DFT results

At the PET-OMAD-S (machine-learned potential) level, orthorhombic Ga2InPAs2 (space group Imm2, No. 44) shows a V/N of 23.5 A^3/atom. According to PBEsol, monoclinic GeAs2S2Te2 (space group Cm, No. 8) (external pressure of 4 GPa) has a V/N of 22.8 A^3/atom. At the PBE level, rhombohedral WGa3Al3O12 (space group R3, No. 146) (remark: doubtful) shows an average electron effective mass of 4.74 m₀. At the PBE level, monoclinic ordered Ge1.5Sn1.5N4 (space group Cc, No. 9) (remark: doubtful) shows a harmonic mean of the directional hole effective masses of 1.644 m₀.